First-principles data

1. cubic magnesium monoxide (Fm$\bar{3}$m, No. 225), B on the Mg site complexed with Li on the Mg site, charge +1, spin 1/2, about Cs symmetry, nucleus: O with 5 Mg at 2.13 to 2.20 Å, with the most spin: DD-PBE0 on HSE06 geometries (remark: HSE06, which gave the structure, may spread the hole too far) isotropic ¹⁷O hyperfine coupling a -48.8 MHz, axial ¹⁷O hyperfine coupling b (A∥ = a + 2b) -124 MHz, quadrupole coupling eQVzz/h of ¹⁷O -15.9 MHz, net spin on the atom (in its Voronoi cell) 0.832 electrons
2. rutile germanium(IV) oxide (P4$_{2}$/mnm, No. 136), Al on the Ge site complexed with Al on the Ge site, charge 0, spin 1, about Cs symmetry, nucleus: O with 2 Ge at 1.85 to 1.89 Å and 1 Al at 1.89 Å, 2.67 Å from the atom with the most spin, mean of 2 alike: HSE06 hybrid DFT isotropic ¹⁷O hyperfine coupling a -1.83 MHz, axial ¹⁷O hyperfine coupling b (A∥ = a + 2b) -2.55 MHz, quadrupole coupling eQVzz/h of ¹⁷O 6.09 MHz, field-gradient asymmetry η 0.79, net spin on the atom (in its Voronoi cell) 0.034 electrons, net s spin on the atom (in its PAW sphere) 0.001 electrons
3. corundum (aluminum(III) oxide), Cd on the Al site, charge +1, spin 1, about C3 symmetry, nucleus: O with 4 Al at 1.85 to 2.00 Å, 3.81 Å from the atom with the most spin, mean of 3 alike: HSE06 hybrid DFT isotropic ¹⁷O hyperfine coupling a -3.14 MHz, axial ¹⁷O hyperfine coupling b (A∥ = a + 2b) -2.80 MHz, quadrupole coupling eQVzz/h of ¹⁷O 2.19 MHz, field-gradient asymmetry η 0.62, net spin on the atom (in its Voronoi cell) 0.031 electrons, net s spin on the atom (in its PAW sphere) 0.001 electrons
4. orthorhombic hafnium(IV) oxide (Pca2$_{1}$, No. 29), C on the O site complexed with a vacant O site, charge +1, spin 1/2, on the O site with 4 Hf at a mean 2.18 Å and the O site with 4 Hf at a mean 2.18 Å, about C1 symmetry, nucleus: O with 3 Hf at 2.02 to 2.21 Å, 2.51 Å from the atom with the most spin: PBEsol on HSE06 geometries (remark: this charge is never the stable one; the electron may be partly the host's own) isotropic ¹⁷O hyperfine coupling a -35.8 MHz, axial ¹⁷O hyperfine coupling b (A∥ = a + 2b) -13.5 MHz, quadrupole coupling eQVzz/h of ¹⁷O 1.76 MHz, net spin on the atom (in its Voronoi cell) 0.090 electrons